First-principles data

Task: estimate the r2SCAN+rVV10 result for LiMg2Hf3Ir6 (space group Immm).
Answer: E_f -0.82 eV per atom

Q: What does HSE06 hybrid DFT give for Pb5Se4Te (space group R-3m) (+2% biaxial strain in the (0001) plane)?
A: The computed band-gap energy is 0.69 eV.

Task: estimate the AM05 result for Mg5Y (space group Cmmm).
Answer: computed band-gap energy 0.00 eV

Task: estimate the DFT-LDA result for Y3TiO (space group Pm-3m) (remark: doubtful).
Answer: E_f -1.22 eV per atom

Task: estimate the DFT-LDA result for Y2CuAgSn (space group Amm2).
Answer: computed band-gap energy 0.00 eV

Q: What does r2SCAN meta-GGA give for La2PtAu (space group R3m)?
A: The ρλ perpendicular to the c-axis is 22.28 10⁻¹⁶ Ω m² and the ρλ product along [001] is 31.82 10⁻¹⁶ Ω m².

Q: What does HSE06 hybrid DFT give for Heusler MnCo2Sn (+3% strain along [110], no Poisson relaxation) (remark: doubtful)?
A: The lowest optical-branch frequency at the BZ center (negative for an imaginary mode) is 141.2 cm-1.

Q: What does r2SCAN+rVV10 give for ZrNi2P2 (space group I4/mmm) (+0.5% isotropic strain within the (100) plane)?
A: The electronic density of states near the Fermi level (within about 0.2 eV) is 0.344 states/eV per atom, the energy relative to the unstrained structure is 0.763 meV per atom and the average in-plane stress (tensile positive) is 1.735 GPa.

Task: estimate the HSE06 hybrid DFT result for Cs2CdZnF6 (space group Fm-3m).
Answer: lowest optical-branch frequency at the BZ center (negative for an imaginary mode) 81.14 cm-1

Q: What does DFT (PBEsol) give for MgCd3TeS2Se (space group Pm)?
A: The computed band-gap energy is 0.81 eV.

Task: estimate the PBEsol+DMFT result for ScNiCoIn (space group F-43m).
Answer: largest long-lived d-shell local moment in the paramagnetic state 0.677 μ_B, maximum equal-time d-shell moment 1.514 μ_B and quasiparticle mass enhancement 2.022

Q: What does PBE0 give for MgCuF4 (space group P21/c)?
A: The max. atomic spin moment ms is 0.847 μ_B.